{"compound": "In2BiAs2", "space_group": "P-6m2", "method": "r2SCAN+rVV10", "volume [A^3/atom]": 27.1}
{"compound": "O12W3Y2", "space_group": "Pba2", "method": "r2SCAN0", "volume [A^3/atom]": 16.6}
{"compound": "Al2TeO6", "space_group": "P-31m", "method": "r2SCAN with the gap of HSE06, with independent particles", "largest principal static electronic refractive index n(0)": 1.89, "single-oscillator energy E0 [eV]": 10.8}
{"compound": "Ba2AlTaO6", "space_group": "Fm-3m", "method": "hybrid DFT (HSE06)", "computed minimum direct band gap [eV]": 5.23, "computed Eg (with SOC) [eV]": 5.14, "ρ [g/cm^3]": 7.62, "decomposition energy (negative if stable) [meV atom⁻¹]": 18}
{"compound": "As5NdTh4", "space_group": "I4/m", "method": "linear response in r2SCAN", "total EPC strength": 0.31}
{"compound": "O5Rb3Re", "space_group": "P21/c", "system": "(101)-oriented surface", "method": "DFT (r2SCAN)", "ionization energy [eV]": 4.12}
{"compound": "Na3P", "space_group": "Fm-3m", "system": "temperature: 600, bands: hse06, doping: 21", "method": "r2SCAN's bands fitted to HSE06's (with spin-orbit coupling)", "HSE06+SOC band gap of the bands used (negative for band overlap) [eV]": 1.32}
{"compound": "BLiSe2", "space_group": "I-42d", "system": "temperature: 300, grain: 20, mass of: Li, mass: 2.0", "method": "Boltzmann equation in r2SCAN+rVV10, with Li's mass set to 2", "relative coherence contribution to the lattice thermal conductivity at 300 K (BTE, r2SCAN, one element's mass changed) [%]": 2.00, "relative weight of four-phonon processes in the scattering of heat-conducting phonons at 300 K after changing the mass of one atomic species (r2SCAN Boltzmann transport) [%]": 4.0, "mean free path above which phonons carry half of the heat at 300 K (Boltzmann transport equation, r²SCAN, altered mass for one element) [nm]": 60.6, "κL along a at 300 K (BTE, r2SCAN, one element's mass modified) [W/(m·K)]": 11.15, "κL along b at 300 K (r2SCAN, phonon BTE, modified mass for one element) [W/(m·K)]": 11.15, "κph ∥ c (300 K, phonon BTE, DFT-r2SCAN, modified mass for one element) [W/(m·K)]": 12.84}
{"compound": "Sr2HfO4", "space_group": "Pbam", "system": "(111) surface", "method": "DFT (r2SCAN)", "ionization energy [eV]": 4.16}
{"compound": "GaPt2S2Sb", "space_group": "P21", "system": "wavelength: 248", "method": "hybrid DFT (HSE06)", "refractive index n at 248 nm from the HSE06 band structure": 2.50, "birefringence at 248 nm from the HSE06 band structure": 0.139}
{"compound": "Bi12Br4LaSr15", "space_group": "I4/mmm", "method": "r2SCAN+rVV10", "B0 [GPa]": 32}
{"compound": "In18O19", "space_group": "Imm2", "system": "temperature: 300", "method": "DFT (r2SCAN)", "4-phonon to total scattering rate ratio for heat-carrying modes (phonon BTE, r2SCAN, 300 K) [%]": 30.2, "phonon mean free path at 50% cumulative lattice thermal conductivity at 300 K (BTE, r2SCAN) [nm]": 31.7}
{"compound": "B6Ba4Be2Cl3NaO18Ti2", "space_group": "P42nm", "method": "DFT (PBEsol)", "computed band gap Eg [eV]": 3.62}
{"compound": "Al2MnO4 spinel", "system": "temperature: 300", "method": "hybrid DFT (HSE06)", "4ph share of the total scattering rate of heat-carrying phonons at 300 K (HSE06 phonon BTE) [%]": 2.9, "MFP below which phonons contribute 50% of κ_lat at 300 K (HSE06, BTE) [nm]": 66.9}
{"compound": "AsCd2InS2", "space_group": "Cmc21", "method": "hybrid DFT (HSE06)", "computed minimum direct band gap [eV]": 1.51, "computed Eg (with SOC) [eV]": 1.45, "ρ [g/cm^3]": 4.99, "decomposition energy (negative if stable) [meV atom⁻¹]": 35}
{"compound": "Tm3S4", "space_group": "C2/m", "system": "(001) surface", "method": "r2SCAN+rVV10", "work function Φ [eV]": 3.62}